Simulation summary

crystal  symmetry  system  method  result
NbO2SeSr  P4/mmm, No. 123  -  revTPSS  DOS within ~0.2 eV of EF 0.297 states/eV per atom
AlInSb2  P-4m2, No. 115  uniaxial strain ε = +2.4% along [001]  GW (G0W0 from LDA)  theoretical direct gap Eg,dir 0.934 eV
NiCuAl2  Cm  on the lattice of AgCuAl2  DFT (PBE)  DOS within ~0.2 eV of EF 0.343 states/eV per atom; mean Fermi velocity ⟨vF⟩ 6.619 10⁵ m/s; Drude plasma energy ħω_p averaged over directions 5.656 eV; directionally averaged resistivity–mean free path product 12.27 10⁻¹⁶ Ω m²
Mg5S4Se  R3m, No. 160  -  DFT-LDA  E_form -1.47 eV atom⁻¹
BiNaO6Zr2  P4mm, No. 99  -  GW (G0W0 from PBE)  theoretical direct gap Eg,dir 3.817 eV
Cd2O4SnZn  Pmm2, No. 25  uniaxial strain ε = -1% along [001]  PBE+D3(BJ)  volume per atom 15.5 Å³ per atom
AlO4Ta  Cmmm, No. 65  +5.4% [100]/[001] shear strain  GLLB-SC  theoretical direct gap Eg,dir 4.103 eV
MgO2Zn  R3m, No. 160  -  DFT (r2SCAN)  directionally averaged hole effective mass (harmonic mean) 0.930 m_e